DFT results

revPBE gives Al1 Cu2 O4 Sc1 (P3̄m1) a frequency of the lowest Γ-point optical mode (negative values denote imaginary frequencies) of 45.56 cm-1.
DFT (PBEsol) gives Al1 Ga1 N5 Sc3 (I4mm) (-0.75% biaxial strain in the (001) plane) (remark: doubtful: the gap is so narrow that the bands may be inverted) a directionally averaged hole effective mass (harmonic mean) of 0.299 mₑ.